DFT results

- Si(100)(2×1) with two Cl atoms per dimer (one on each Si), etch step (*Ge)(*Si)SiCl2 + HCl(g) → (*Ge)SiCl3 + *SiH (HCl breaking the Si-Si back bond; once the site has reacted with 1 Cl2; Ge in place of one of the site's Si neighbours), 1.18 nm² supercell: HSE06-D3(BJ)//r2SCAN+rVV10 (remark: includes the strain of a crowded layer; its k-points omit Γ, so the gap may be too wide) theoretical gap of the thin slab with its surface states (before the step) 1.93 eV, highest occupied level of the slab (before the step, relative to vacuum) -6.42 eV, lowest unoccupied level of the slab (before the step, relative to vacuum) -4.49 eV, theoretical gap of the thin slab with its surface states (after the step, with any gaseous product gone) 2.09 eV, highest occupied level of the slab (after the step, with any gaseous product gone, relative to vacuum) -6.49 eV, lowest unoccupied level of the slab (after the step, with any gaseous product gone, relative to vacuum) -4.40 eV